Calculated properties

| compound | space group | functional | result |
|---|---|---|---|
| 3R-InCuO₂ | - | PET-OMAD-S (machine-learned potential) | mean phonon thermal conductivity κph at a temperature of 300 K 17.08 W/mK; κL (⊥ c, 300 K) 13.74 W/mK; c-axis κ_lat at 300 K 23.76 W/mK; orientation-averaged phonon thermal conductivity at 300 K for isotopically pure material 17.44 W/mK |
| Nb₂Co₃NiSi₄ | C222 | r2SCAN meta-GGA | net spin moment 0.07 Bohr magnetons per atom |
| Co₂RuSi₂ | Fmmm | mBEEF | atomic volume 11.8 A^3/atom |
| SrCaZn2Cl8 | I-4 | r2SCAN+D3(BJ)-ATM | electron band mass 0.43 mₑ |
| Li₄TiSnN₄ | C2/m | DFT (PBEsol) | average electronic part of the relative permittivity 8.589; directionally averaged long-wavelength refractive index 2.931 |
| Sc2TaAsO8 | Cmmm | HISS | calculated direct gap Eg,dir 3.944 eV; hole eff. mass (directional harmonic avg.) 1.895 mₑ; arithmetic mean of the Voigt and Reuss shear moduli 118.1 GPa; polycrystalline Young's modulus (Hill) 301.4 GPa; Poisson's ratio (Voigt–Reuss–Hill average) 0.276; vL (polycrystal) 8.004 km s⁻¹ |
| RbKAlF₅ | Pmmm | TM | calculated Eg 6.47 eV |
| ordered K₀.₅Rb₀.₅CaAs₀.₅Sb₀.₅ | P4mm | r2SCAN+D4 | static dielectric constant κ 12.8 |